Calculated properties

When an O atom (bonded to 4 Zn; 2.76 Å from the defect) at an O vacancy with one H 3.5 Å away (charge -1; as H on metal; the missing O was bonded to 1 In and 3 Zn; the metals nearest to the vacant site are In at 1.6 Å, Zn at 1.9 Å, Zn at 2.6 Å, Zn at 2.6 Å and Zn at 3.0 Å) in amorphous In-Zn-O with In:Zn = 1:5 is calculated with LAK on r2SCAN geometries (remark: such values missed their lab check; a learned potential made the glass; metals trap two of the electrons, and in HSE06 such forms are almost never as stable as charge +1; includes a lasting rearrangement of the glass), the ¹⁷O C_Q is 1.75 MHz.
We ran LAK ΔSCF on r2SCAN geometries on an In atom (neighbours O at 2.01, 2.10, 2.15, 2.22 and 2.51 Å; nearest metal In at 3.15 Å; 2.44 Å from the defect) at an O vacancy (charge +2; the missing O was bonded to 3 In; nearest metals In at 2.1 Å, In at 2.2 Å, In at 2.4 Å, In at 2.8 Å and In at 3.3 Å) in a-In$_2$O$_3$ (remark: not checked against measurements; a learned potential made the glass; without the cell's charged background, about 0.2 eV higher per unit of positive charge) and found that its In 3d core-level binding energy shift relative to the In average in the defect-free film is 0.60 eV.
When the bond scission CH$_3$CH$_2$OH(a) → CH$_3$CHOH(a) + H(a) on Mo(110) with an ethylbenzene adlayer of 1.7 molecules/nm² (1.75 nm² cell, PhEt: ethylbenzene) is calculated with rev-vdW-DF2 (remark: the search may have missed a lower arrangement of the layer), the r(C···H) of the scissile bond in the transition structure is 1.50 Å, the TS imaginary mode frequency with a frozen slab (absolute value) is 1064 cm⁻¹, the Bader charge on the adsorbate in the transition state (net) is -0.44 e and the ZPE difference between transition state and initial state is -0.18 eV.
We ran PBEsol on r2SCAN geometries on Ir incorporated on the Rh sublattice (Ir$_\text{Rh}$) in rhodium monosilicide (RhSi) (Pnma, No. 62) (rich limits from the elemental reference phases or the onset of spontaneous vacancy formation, neglecting secondary compound phases) (remark: not checked against measurements) and found that its solution energy of Ir under Rh-rich conditions, relative to bulk Ir is 0.25 eV and its solution energy of Ir under Si-rich conditions, relative to bulk Ir is -1.52 eV.
We ran harmonic transition-state theory on rev-vdW-DF2 on the reaction HCl* → Cl* + H* on Si-terminated TaSi$_2$(10$\bar{1}$2) precovered with 9.2 Cl per nm² (cell cross-section 1.53 nm^2) (remark: this method missed its lab check on clean surfaces' barriers; the surface itself rearranges; the layer has a lower arrangement that the search missed; the layer rearranges into a higher form than its reference, and a lower one may exist; may include a further rebuilding of the surface; the layer is metastable) and found that its log10(k$_f$/s⁻¹) at 200 °C is -1.5, its log10(k$_f$/s⁻¹) at 300 °C is 0.8 and its log10(k$_f$/s⁻¹) at 400 °C is 2.4.
When Ti-O bond scission by aqueous HF$_2$⁻ in Ti(OSiH$_3$)$_2$(OH)-OSiH$_3$ (a model cluster for Ti silicate) (1 M etchant, 3 more waters treated explicitly, bond from the metal to the incoming group forms first) is calculated with PBE0-D3(BJ)/SMD//B3LYP-D4 (remark: this method missed its lab check; rough, as its top isn't a saddle; the metal has fewer neighbors than in many solids, so may react far more easily than its film; the metal may hold too few waters; ωB97M-V's barriers on metals are below measured ones; forms with a further bridge, which can be much lower, were left out), the ΔG‡(25 °C, largest rise from reactants or any earlier minimum) is 39.9 kJ mol⁻¹ and the per-bond log10 TST rate (rate in s⁻¹) for 1 M etchant at T = 25 °C is 5.8.
When Rh(CH$_2$CHCH$_2$)* + H* → Rh* + CH$_3$CHCH$_2$* on Rh(100) is calculated with optB88-vdW//rev-vdW-DF2 (remark: the same calculation in rev-vdW-DF2 missed its lab check; the saddle is only one stage's, and another may be higher; DFT didn't follow the whole path), the E$_a$ relative to separately adsorbed reactants is 0.72 eV.
We ran harmonic transition-state theory on optB88-vdW//rev-vdW-DF2 on the reaction Ru(dmbd)(CO)3* → Ru(CO)3* + dmbd* on Ru(10-15) precovered with 11.8 H per nm² (1.69 nm² cell, dmbd: 2,3-dimethylbutadiene) (remark: the same calculation in rev-vdW-DF2 missed its lab check on clean surfaces' barriers; an adsorbed state may be short-lived; it may split as it lands; DFT didn't follow the whole path; may be too fast, as any rise to the separated fragments isn't counted) and found that its log10(k$_f$/s⁻¹) at 200 °C is 4.3, its log10(k$_f$/s⁻¹) at 300 °C is 5.5 and its log10(k$_f$/s⁻¹) at 400 °C is 6.4.
When the substitutional Zr-S pair (both on Cu sites) in copper (Cu) (Fm$\bar{3}$m, No. 225) (108-atom host supercell) is calculated with RPBE on rescaled r2SCAN geometries (remark: not checked against measurements; only an order of magnitude, with no vibrational entropy), the base-10 logarithm of the mass-action constant for pair formation at 100 °C (dilute solution, concentrations per host atom) is 7.4 and the base-10 logarithm of the mass-action constant for pair formation at 400 °C (dilute solution, concentrations per host atom) is 4.6.
We ran PBEsol on a single Ru atom adsorbed on the Pt(111) surface at a biaxial tensile strain of 3% (remark: the same calculation in r2SCAN+rVV10 missed its lab check on metal adatoms) and found that its ΔE$_{ads}$ from the free atom (negative = exothermic) is -5.851 eV.
When a Ga atom (with a share of the trapped electrons; neighbours O at 1.85, 1.93 and 2.03 Å; nearest metal Ga at 2.54 Å; 1.59 Å from the defect) at an O vacancy with one H 2.2 Å away (charge -1; as H on metal; the missing O was bonded to 2 Ga and 1 Zn; the metals nearest to the vacant site are Ga at 1.6 Å, Ga at 1.6 Å, Zn at 2.1 Å, Ga at 3.2 Å and Zn at 3.4 Å) in InGaZnO$_4$ quenched into the amorphous state at 3 K ps⁻¹ is calculated with HSE06 on r2SCAN geometries (remark: such values missed their lab check; a learned potential made the glass; metals trap two of the electrons, and in HSE06 such forms are almost never as stable as charge +1), the C_Q (e²qQ/h) of ⁷¹Ga is -29.2 MHz and the electric-field-gradient (EFG) asymmetry η is 0.54.
We ran r²SCAN on interstitial Sb in HfSiO4 (I41/amd) (in the lowest form on its migration path) (remark: a rival form or path lies close; not checked against measurements) and found that its relaxation volume ΔV$_{rel}$ of the +3 charge state, Fermi energy at the valence band edge is 24.5 Å3 and its V$_{rel}$ (q = +3, E$_F$ = CBM) is 36.4 Å3.
We ran B3LYP-D4/C-PCM on the third transition state in the aqueous cleavage of the Si-H bond of Si(SiH3)F2-H (a cluster model of silicon) by acid hydrolysis with H3O⁺ (3 further explicit waters, etchant at 1 mol/L, associative path; at this point: Si-H breaks and H transfer) and found that its Si–H(leaving group) distance is 1.695 Å and its magnitude of the imaginary frequency ν‡ is 868 cm⁻¹.
When an In atom (bonded to 5 O; 3.68 Å from the defect) at an O vacancy holding one H (charge +1; as H on metal; the missing O was bonded to 2 In and 1 Ga; nearest metals In at 1.9 Å, Ga at 2.0 Å, In at 2.5 Å, In at 3.4 Å and In at 3.4 Å) in amorphous In-Ga-O with In:Ga = 2:1 is calculated with r²SCAN (remark: such values missed their lab check, which had only other elements; a learned potential made the glass), the indium-115 quadrupolar coupling C_Q is -185 MHz and the electric-field-gradient (EFG) asymmetry η is 0.41.
When the reaction Zr(OCH3)3* + F* + CH3OH(g) → Zr(OCH3)4* + HF(g) at a top Zr atom (originally bonded to 6 F; already out on the surface, 6.4 Å from its lattice site) on fluorinated monoclinic ZrO$_2$($\bar{1}$11) surface at a F coverage of 18.0 nm⁻² (on a reconstructed surface, cell area 1.33 nm²) is calculated with rev-vdW-DF2//r2SCAN+rVV10 (remark: not checked against measurements; includes a rearrangement of the surface; the surface has many rebuilt forms, and lower ones may exist; the surface is metastable, as it has a lower form), the ligand-uptake reaction energy is 0.00 eV.
We ran HSE06-D3(BJ)//r2SCAN+rVV10 on the etch step (*N)2(*NH)Si(NH2) + HF(g) + HF(g) → (*N)(*NH)SiF(NH2) + *NH + HF(g) (HF breaking the Si-N back bond (to *N), with a second HF as the proton's relay) on β-Si$_3$N$_4$(0001) with a NH$_2$ coverage of 6.0 nm⁻² and a NH coverage of 6.0 nm⁻² (1.50 nm^2 surface supercell) (remark: not checked against measurements; a better way to the gas may need less) and found that its E$_{des}$ of the gaseous product is 0.27 eV.